Q: What does rev-vdW-DF2 give for the reaction Mo(CH3NCH2)(N(CH3)2)3* → Mo(N(CH3)2)3* + CH3NCH2* on Si-terminated Mo5Si3(110) (remark: further bonds break past the saddle)?
A: The Mo-N distance in the transition state (breaking bond) is 2.19 Å, the magnitude of the transition state's imaginary frequency (rigid slab) is 117 cm-1, the net Bader charge on the adsorbate in the transition state is -1.40 e and the zero-point correction to the forward barrier is 0.03 eV.

Task: estimate the rev-vdW-DF2 result for the band of the Ge-H stretch of GeH bonded to Ge and two Si (one mode per cell) at the reacting site after the step AsH3(g) → AsH2* + H* (at two bonded surface atoms (bare Ge and bare Ge)) on otherwise H-covered Si(110) (1.3 nm² cell) (remark: not checked against measurements; the product may have lower forms).
Answer: infrared intensity (per cell, field normal to the surface) 10 km/mol

Task: estimate the r2SCAN on r2SCAN+rVV10 geometries result for a C atom (in a molecule with no bond to the surface; bonded to 3 H and Si; one of 2 alike) of intact adsorbed SiMe2(NMe2)2 on Ru(0001), with a full layer of H in fcc hollows (coverage 0.99 per nm²) (remark: at best metastable, as a reacted form is lower).
Answer: Bader charge of C (ground state) -0.75 e

Q: What does r2SCAN give for substitutional Au on the Ce site in ceria (CeO₂) in Fm3̄m?
A: The Bader charge of the Au atom (defect charge +1) is 1.66 e, the Bader charge of the Au atom (defect charge -1) is 1.19 e, the Bader charge of the Au atom (defect charge -2) is 1.08 e and the Bader charge of the Au atom (defect charge -3) is 0.68 e.

Q: What does HISS give for a Si vacancy near the SiO₂/Si(001) interface (model 3) (4.9 Å into Si from interface 1, 4-fold Si-coordinated site) (remark: one site in one model; a nearby site is lower; a lower state of another sort isn't counted; the same calculation in HSE06 missed its lab check)?
A: The transition level above valence band of Si (-1/-2) is 1.16 eV.

Task: estimate the r2SCAN on r2SCAN+rVV10 geometries result for a surface O atom (bonded to 2 Si, and to Al of the adsorbate; 0.1 Å above the adsorbate-free surface's top heavy atom) beside intact adsorbed AlMe2Cl on bare α-quartz SiO2(0001), closed by siloxane bridges (coverage 0.70 per nm²).
Answer: Bader charge of O (ground state) -1.66 e and Bader charge of O (with the core hole, counting its charge) -0.95 e

Task: estimate the r2SCAN+rVV10 result for OH precursor or reactant on an unpassivated β-Si₃N₄(101̄0) surface (molecularly adsorbed at 0.76 per nm²).
Answer: deformation energy of the surface 0.98 eV, deformation energy of the adsorbate 0.01 eV, interaction energy of the deformed adsorbate and surface -6.61 eV, nonlocal dispersion term of the adsorption energy -0.04 eV, zero-point energy change on adsorption 0.15 eV and highest harmonic wavenumber of the adsorbate 3842 cm-1

Task: estimate the PBEsol + non-self-consistent spin-orbit coupling on rescaled r2SCAN geometries result for a freestanding 2.06-nm-thick (0001)-oriented thin film of trigonal Pd₂Al₃ in P3̄m1 ([112̄0] transport at 300 K, 20 atomic layers, two Al-terminated surfaces with an as-cut outer Al–Pd interlayer distance of 1.02 Å) (remark: not checked against measurements).
Answer: ballistic conductance per width 13.9 G₀/nm, ballistic conductance per cross-sectional area 0.524 ×10¹⁵ S/m², ratio to the bulk's ballistic conductance per area 0.943 and ratio to the bulk's conductivity (at the same constant relaxation time) 0.968